Simulation summary

[r2SCAN] Sr2Rh4Sn3Ge (P-4m2): interband part of Im ε(ω) at a photon energy of 3 eV = 7.2, interband part of Im ε(ω) at a photon energy of 5 eV = 5.3
[HSE06] calcium hydrosulfide (Ca(SH)2) (P-3m1): calculated E_g^dir = 5.00 eV, calculated band gap with SOC = 4.51 eV